{"compound": "tetragonal Sn2MnCr3", "space_group": "P4mm, No. 99", "method": "DFT-LDA", "mean atomic volume [Å3/atom]": 13.5}